Simulation summary

formula	symmetry	theory	result
Cu3Ta14S24	P1	r2SCAN+rVV10	bulk modulus 109 GPa
Cd3Se4TeZn2	#8	DFT-HSE06	theoretical band gap 1.61 eV